DD-PBE0+SOC run on Ag2Br4KRb5 (C2/m) finished: theoretical VBM–CBM gap = 3.30 eV
HSE06 run on AlMoNb2 (P4/mmm) finished: theoretical VBM–CBM gap = 0.00 eV